| compound | symmetry | case | method | remark | result |
|---|---|---|---|---|---|
| near-interface trivalent silicon (two Si back bonds, one O back bond), Al2O3 on Si(001) | - | 0.6 Å into the Si from interface 1, the upper (001) face of Si against Al2O3, total charge -1, reaction: Si-H + H in a bond of the channel → bare Si + H2 | HISS | one path at one site in one model; the bonds that change differ from those named; the same calculation in HSE06 missed its lab check | energy of the initial state relative to the neutral dangling bond alone, H2 in the gas and an electron at the conduction edge of Si -0.20 eV; energy of the transition state relative to the neutral dangling bond alone, H2 in the gas and an electron at the conduction edge of Si 1.25 eV; energy of the final state relative to the neutral dangling bond alone, H2 in the gas and an electron at the conduction edge of Si 0.03 eV |
| cyclo[CH(SiCl)CHCHCHCH]* on Si-terminated HfSi(210) (b < c < a setting) | - | - | RPBE//rev-vdW-DF2 | the same calculation in rev-vdW-DF2 missed its lab check | formation energy referenced to gas-phase HCl, SiH4, CH4 and H2 5.40 eV |
| wurtzite AlN | P63mc, hexagonal | B–Ca complex (B_Al–Ca_Al), charge -1, Cs symmetry, local vibrational mode: the 3rd highest of 3, mostly of atoms other than the defect's B, in a phonon gap | r²SCAN | - | fraction of the mode's kinetic energy on an N atom 1.57 Å from the defect's B (larger fraction of 2 such atoms) 0.33; kinetic energy distribution (KED) fraction for the more weakly contributing of 2 N atoms located 1.57 Å from the defect B 0.23; fraction of the mode's kinetic energy on one N atom 1.45 Å from the defect B atom 0.02 |
| HfZrO4 | P21, monoclinic | Cd-for-Zr substitution (Cd_Zr), an ordered alloy, with the pure elements as reservoirs | r2SCAN with HSE06 band edges | not checked against measurements | formation energy ΔE_f with the Fermi level at the center of the bandgap 7.53 eV; stable charge state q at midgap E_F -2 e |
| the gas-phase oxidative addition Ru(cymene) + H2S → RuH(cymene)(SH) | - | cymene: p-cymene | ωB97M-V//ωB97X-D3(BJ) (ωB97X-V for some structures) | this method missed its lab check on transition metals' reaction enthalpies | ΔH_rxn at 298 K -236.4 kJ mol⁻¹; free enthalpy of reaction Δ_rG at 100 °C and 1 bar -171.2 kJ mol⁻¹; free enthalpy of reaction Δ_rG at 200 °C and 1 bar -153.4 kJ mol⁻¹; free enthalpy of reaction Δ_rG at 300 °C and 1 bar -135.7 kJ mol⁻¹; free enthalpy of reaction Δ_rG at 400 °C and 1 bar -118.1 kJ mol⁻¹ |
| gaseous V(SiH3)3 | - | name: tris(silyl)vanadium | binary-encounter-Bethe (BEB) theory on G0W0 levels//ωB97X-D3(BJ) | not checked against measurements | total EI cross section (50 eV) 20.2 Å²; total EI cross section (70 eV) 20.2 Å²; total EI cross section (100 eV) 18.8 Å²; total EI cross section (200 eV) 14.1 Å²; total EI cross section (500 eV) 8.00 Å²; total EI cross section (1000 eV) 4.78 Å² |
| CH3C(CH3)NCH adsorbed on the (010) surface of NiSi with mixed Ni/Si termination (lattice parameters b < a < c) | - | - | rev-vdW-DF2 | - | q_Bader(ads) -1.71 e; Δφ on adsorption at 1.16 nm² per adsorbate -0.62 eV; top harmonic vibrational frequency of the adsorbed species 3017 cm⁻¹ |
| Ga-Zn-O in the amorphous phase (Ga:Zn at. ratio 1:1) | - | Zn atom (bonded to 4 O; 3.15 Å from the defect) at an O vacancy (charge +2; the missing O was bonded to 2 Ga and 1 Zn; nearest metals Zn at 1.6 Å, Ga at 2.2 Å, Ga at 2.6 Å, Zn at 3.2 Å and Ga at 3.3 Å) | LAK on r2SCAN geometries | such values missed their lab check; a learned potential made the glass; includes a lasting rearrangement of the glass | ⁶⁷Zn C_Q 42.2 MHz |
| the reaction Mo(PhEt)2* → Mo(cyclo[C(CHCH3)CHCHCHCHCH])(PhEt)* + H* on Mo(321) precovered with 7.8 O per nm² | - | 1.67 nm² cell, PhEt: ethylbenzene | rev-vdW-DF2 | - | length of the breaking C-H bond in the transition state 1.61 Å; transition-state imaginary-mode wavenumber with immobile slab atoms, sign dropped 850 cm⁻¹; Bader charge on the adsorbate in the transition state (net) -0.70 e; ZPE difference between transition state and initial state -0.13 eV |
| the reaction CH4* → CH3* + H* on Si-terminated tetragonal MoSi2(112) precovered with 6.5 CH3 per nm² | - | 1.24 nm² cell | rev-vdW-DF2 | this method missed its lab check on clean surfaces' barriers; the surface itself rearranges; the layer has a lower arrangement that the search missed; may include a further rebuilding of the surface | transition-state energy relative to the adsorbed reactant 2.05 eV |
| In-Zn-O in the amorphous phase (In:Zn at. ratio 1:5) | - | O atom (of those within 4 Å) whose 1s level changes most at an O vacancy holding one H (charge -1; with two electrons trapped on metals) | r²SCAN | such values missed their lab check; a learned potential made the glass; most sites may ionize in a larger cell; some sites include a lasting rearrangement of the glass; most sites are probably less stable than at charge +1 | absolute value of C_Q(¹⁷O), averaged over 19 sites 2.46 MHz; minimum absolute nuclear quadrupole coupling constant C_Q of oxygen-17 among 19 sites 0.78 MHz; highest absolute value of C_Q(¹⁷O) across 19 sites 4.82 MHz; standard deviation (1σ) of the magnitude of the ¹⁷O quadrupolar coupling constant C_Q over 19 sites 1.13 MHz; mean magnitude of the ¹⁷O quadrupolar coupling constant C_Q over the 4 sites coordinated by 2 In and 2 Zn 2.30 MHz; mean magnitude of the ¹⁷O quadrupolar coupling constant C_Q over the 7 sites coordinated by 1 In and 3 Zn 1.87 MHz |
| V_Si plus added H close to the interface between Si3N4 and Si(001) | - | 3.8 Å into the Si from interface 1 | HSE06 | one site in one model; the passivant doesn't stay bonded at the defect | net spin moment, q = +1 0.00 μB; length of the shortest bond formed by the H atom, with Si, charge state +1 1.485 Å; intrinsic atomic orbital (IAO) partial charge of H in charge state +1 -0.15 e |
| gaseous Pt(CO)2(NMe3) | - | name: dicarbonyl(trimethylamine)platinum | binary-encounter-Bethe (BEB) theory on G0W0 levels//ωB97X-D3(BJ) | not checked against measurements | Maxwellian EII rate coefficient at kT_e = 2 eV 1.1e-15 m³/s; Maxwellian EII rate coefficient at kT_e = 3 eV 7e-15 m³/s; Maxwellian EII rate coefficient at kT_e = 5 eV 3.8e-14 m³/s; Maxwellian EII rate coefficient at kT_e = 10 eV 1.8e-13 m³/s |
| tetragonal TiO2 | I41/amd, tetragonal | (101) facet, anatase structure, 17.6 Å slab, relaxed in the 1×1 cell, cut between atomic planes 1.18 Å apart, with O outermost on both sides, for the O atom 1.40 Å below the outermost atom | r²SCAN | may depend on the slab's thickness | outward displacement from the ideal bulk position 0.04 Å; in-plane displacement from the bulk position 0.12 Å; q_Bader -1.20 e; shortest O-Ti interatomic distance 1.928 Å |
| monoclinic ZrO2 | P21/c | Tc on Zr's site, net spin 3 μB at charge 0 and 2 μB at charge -1 | HSE06 | such energies were too low in their lab check | vertical transition energy for radiative electron capture, initial charge state 0 0.57 eV; vertical absorption energy for exciting an electron from the defect at charge -1 to the conduction band 2.23 eV |
| elementary step HI_ad → H_ad + I_ad on the Ir(111) surface in the presence of 2.9 coadsorbed CH2CHCH2 per nm² | - | 1.03 nm² cell | RPBE//rev-vdW-DF2 | an adsorbed state may be short-lived; no saddle, as the path falls straight to the products | peak energy of the proposed reaction pathway with respect to the adsorbed reactant 0.26 eV |
| rhombohedral LaAlO3 | R-3c | interstitial Ru | HSE06 | a lower state may be missing; a further charge may be stable; this method missed its lab check | highest thermodynamically stable charge state 4 e; lower limit of the stable charge states 0.00 e |
| BN | F-43m | Mg on B's site next to Si on B's site, in its lowest form at each charge | HSE06 | not checked against measurements | ΔE^f (q = 0, hydrostatic, ΔV/V_0 = -1.5%) 633 meV; ΔE^f (q = 0, hydrostatic, ΔV/V_0 = +1.5%) -618 meV; strain-induced change in formation energy of the defect in charge state 0, most favourable orientation, (001) biaxial strain of -2% 1250 meV; strain-induced change in formation energy of the defect in charge state 0, most favourable orientation, (001) biaxial strain of +2% -1322 meV; ΔE_form (-1% strain, uniaxial stress ∥ [110], q = 0, most stable orientation) 300 meV; ΔE_form (+1% strain, uniaxial stress ∥ [110], q = 0, most stable orientation) -355 meV |
| AlH(CH3)2 adsorbed on Al/Ni-terminated NiAl(110) precovered with 1.2 iPr-dad per nm² | - | 1.64 nm² cell, iPr-dad: 1,4-diisopropyl-1,4-diazabutadiene | RPBE//rev-vdW-DF2 | the same calculation in rev-vdW-DF2 missed its lab check on clean surfaces; the clean surface's cell may differ in width | E_ads − E_ads(clean surface), positive if weaker 0.31 eV |
| initially bare rutile GeO2(110), after replacing 2.8 O per nm² by S | - | 1.07 nm² cell | r2SCAN+rVV10 | from a provisional projection; sensitive to the slab's thickness | mean ICOHP of the intact Ge–O back bonds before modification, for surface Ge bonded to 1 S of the added atoms -5.20 eV; mean ICOHP of remaining germanium–oxygen back bonds after the modification at surface Ge attached to 1 added S -5.16 eV |
| H/Ge(001)-(2×1) (fully covered apart from the reacting sites) | - | band of the wag of H bonded to B and Ge (mixed with the rock of BH2 bonded to two Ge; twist of BH2 bonded to two Ge; one mode per cell) at the reacting site after the step B2H6(g) → BH3* + BH3(g) (at the two atoms of one dimer (bare Ge and bare Ge)), 2.6 nm² cell | GGA-PBEsol | not checked against measurements; the product may have lower forms | infrared intensity I_⊥ (per cell, field perpendicular to the surface plane) 0.0 km/mol |
| amorphous In-Ga-Zn-O (In:Ga:Zn = 1:4:1) | - | O atom (bonded to 2 Ga and 1 Zn; 2.88 Å from the defect) at an O vacancy (charge +2; the missing O was bonded to 3 Ga; nearest metals Ga at 2.4 Å, Ga at 2.7 Å, Ga at 2.9 Å, Ga at 3.3 Å and Ga at 3.5 Å) | r²SCAN | such values missed their lab check; a learned potential made the glass | ¹⁷O quadrupolar coupling constant C_Q 3.67 MHz; electric field gradient asymmetry parameter 0.62 |
| cluster of 3 Mg atoms on a MoTe2 monolayer | - | lowest form found, unreacted with the surface | r2SCAN+rVV10 | this method missed its lab check | island binding energy per atom with respect to well-separated adatoms (> 0 if bound) 0.37 eV; dissociation energy for loss of one atom as an isolated adatom 0.73 eV; E_f/atom, referenced to the bulk metal 1.10 eV; average binding energy per atom of the supported cluster, free-atom reference (positive = bound) 0.72 eV |
| rhombohedral Bi2Te3 | - | Zn-for-Bi substitution (Zn_Bi), with the pure elements as reservoirs | rev-vdW-DF2 with HSE06 band edges | not checked against measurements | formation energy ΔE_f with the Fermi level at the center of the bandgap 0.29 eV; stable charge state q at midgap E_F -1 e |
| wurtzite GaN | P63mc | Zn on Ga's site next to interstitial F, charge 0 | r²SCAN | - | Bader effective charge of an individual N atom at a distance of 2.0 Å from the defect center -1.57 e; q_Bader(N) for one atom 2.3 Å from the defect center (lower of 2 distinct values at this distance) -1.60 e; partial charge q from Bader analysis of one N atom 2.3 Å away from the defect center, the higher in signed value of 2 types there -0.83 e; Bader effective charge of an individual N atom at a distance of 2.4 Å from the defect center -1.60 e; Bader effective charge of an individual Ga atom at a distance of 2.9 Å from the defect center 1.63 e; Bader effective charge of an individual N atom at a distance of 3.0 Å from the defect center -1.59 e |
| the reaction cyclo[CCCCHCHCH]* → CCHCHCHCC* on Rh(100) | - | - | harmonic transition-state theory on RPBE//rev-vdW-DF2 | - | log10(k_1/s⁻¹), forward step, T = 200 °C 6.7; log10(k_1/s⁻¹), forward step, T = 300 °C 7.9; log10(k_1/s⁻¹), forward step, T = 400 °C 8.7; log10 of the reverse rate coefficient in s⁻¹ at 300 °C -4.9 |
| zinc-blende GaP | - | Rh-for-Ga substitution (Rh_Ga), net spin 3 μB at charge -1 and 2 μB at charge -2 | HISS | such values missed their lab check | photoluminescence linewidth at 0 K for recombination of a conduction-band electron with the defect in charge state -1 0.15 eV; PL band width W(0 K) for hole capture by the -2 state 0.15 eV |
| orthorhombic IrSi | Pnma, orthorhombic | Os diffusing by the vacancy mechanism, on Ir's site, paired with a vacancy of Ir, axes b < a < c | RPBE on r2SCAN geometries | the same calculation in r2SCAN missed its lab check; an upper bound | activation energy of diffusion at a fixed vacancy concentration 2.69 eV |
| ZrC | Fm-3m | O trapped at a vacancy of Zr, O next to 5 Zr, host C displaced off the lattice sites | r²SCAN | not checked against measurements; the lone vacancy reconstructs, with host C displaced off the lattice sites | binding energy of interstitial oxygen to the vacancy excluding ZPE (positive for attraction) 4.42 eV; interstitial O–vacancy binding energy including zero-point energy (positive = attractive) 4.41 eV |
| supported In_5 cluster on bare InP(110) | - | unreacted with the surface | r2SCAN+rVV10 | this method missed its lab check; the flat form isn't level | heaped or upright form energy, taken relative to the flat-lying form 0.62 eV |
| bare Si0.5Ge0.5(100), with buckled dimers (p(2×2)) | - | N atom (bonded to 2 C and Hf; one of 2 alike) of intact adsorbed HfCp(NMe2)3, coverage 0.82 per nm² | PBEsol ΔSCF on r2SCAN+rVV10 geometries | not checked against measurements; one random arrangement of the alloy; partly dissociated, with a bond stretched by over 18%; at best metastable, as a reacted form is lower | core-level N 1s binding-energy shift relative to N bonded to 2 C and Hf in gaseous HfCp(NMe2)3, a mean over 3 such atoms -0.35 eV |
| individual manganese atom adsorbed on the (111) surface of silver under an equibiaxial compressive strain of 3% | - | - | transition-state theory on r2SCAN+rVV10 | not checked against measurements; only a scale, as the barrier is under 3 kT | k_hop per path along the easiest direction (T = 25 °C) 3.5e+11 s⁻¹; k_hop per path along the easiest direction (T = 100 °C) 4.7e+11 s⁻¹; k_hop per path along the easiest direction (T = 250 °C) 6.6e+11 s⁻¹; k_hop per path along the easiest direction (T = 400 °C) 8e+11 s⁻¹ |